Simulation summary

FeNi4Zn3 (space group P4/mmm) | DFT (r2SCAN) | shear modulus 61 GPa | Young's modulus 163 GPa
Ge1 Rh1 Ti1 (space group Pnma, no. 62) | DFT (r2SCAN) | shear modulus 77 GPa | Young's modulus 202 GPa
Ge1 O16 Ti7 (space group Pc, no. 7) | DFT (r2SCAN) | shear modulus 98 GPa | Young's modulus 259 GPa
B1 C1 Lu1 Ni1 (space group P4/nmm, no. 129) | DFT (r2SCAN) | shear modulus 106 GPa | Young's modulus 265 GPa